A15 GeNb3 [Pm-3n]
functional: PBEsol
formation energy from the elements: -0.34 eV atom⁻¹

delta-AuSn [P63/mmc]
functional: MS0
formation energy from the elements: -0.30 eV atom⁻¹
experimental value: formation enthalpy -30.1 kJ/mol, or -0.156 eV/atom (NiAs type, 298 K)

orthorhombic MoO8Sn2W [Imm2], superlattice with 1/1 periodicity
functional: revTPSS
remark: doubtful: it includes the strain energy of another functional's geometry
formation energy from the elements: -1.69 eV atom⁻¹

tetragonal Al2Cu2Rh [P4/m], superlattice with 1/1 periodicity
functional: r²SCAN
formation energy from the elements: -0.46 eV atom⁻¹

orthorhombic PbRhSn [Cmce], superlattice with 1/1 periodicity
functional: MACE-MPA-0 (machine-learned potential)
formation energy from the elements: -0.24 eV atom⁻¹

Mg2Pt2AlGa [P-6m2], 1 + 1 superlattice
functional: r²SCAN
formation energy from the elements: -0.80 eV atom⁻¹

rhombohedral CuIn2Ni5 [R-3m]
functional: r2SCAN+rVV10
formation energy from the elements: -0.03 eV atom⁻¹

orthorhombic AlGaIn2Zr4 [Cmmm], superlattice with 2/2 periodicity
functional: r²SCAN
formation energy from the elements: -0.45 eV atom⁻¹

TiAlRu [Pmma], 2 + 2 superlattice
functional: HSE06
formation energy from the elements: -0.57 eV atom⁻¹

LiTlBr2Cl2 [P21/m], 2 + 2 superlattice
functional: PET-OMat-S+D3(BJ) (machine-learned potential)
formation energy from the elements: -1.23 eV atom⁻¹

trigonal F2Ir2SeTe [P3m1], superlattice with 1/1 periodicity
functional: rev-vdW-DF2
formation energy from the elements: -0.65 eV atom⁻¹

hexagonal BCNi4 [P-6m2], superlattice with 1/1 periodicity
functional: PBEsol
formation energy from the elements: 0.04 eV atom⁻¹

BaSrCd2Bi2H2 [P4mm], 1 + 1 superlattice
functional: PET-OMAD-S (machine-learned potential)
formation energy from the elements: -0.51 eV atom⁻¹

MgCdY6Al4 [P4/mmm], 2 + 2 superlattice
functional: HSE06
formation energy from the elements: -0.43 eV atom⁻¹

NiTe, 2D slab
functional: r²SCAN
remark: doubtful: it includes the strain energy of another functional's geometry
formation energy from the elements: -0.12 eV atom⁻¹

LaScPd2InGa [P2/m], 1 + 1 superlattice
functional: r²SCAN
formation energy from the elements: -0.85 eV atom⁻¹